Calculated properties

DFT-r2SCAN gives AsRh₂ [#62] a (ρλ)_max (worst transport axis) of 22.2 ×10⁻¹⁶ Ω m².
DFT-r2SCAN predicts that AsS₅Y₇ [#63] has a (ρλ)_max (worst transport axis) of 40.9 ×10⁻¹⁶ Ω m² and a spin polarization of the current of 4 %.
DFT-r2SCAN predicts that Al₄ScTa₂ [#139] has a (ρλ)_max (worst transport axis) of 18.8 ×10⁻¹⁶ Ω m².
DFT-r2SCAN gives MnPt5Si [P4/mmm] a (ρλ)_max (worst transport axis) of 12.0 ×10⁻¹⁶ Ω m² and a spin polarization of the current of 25 %.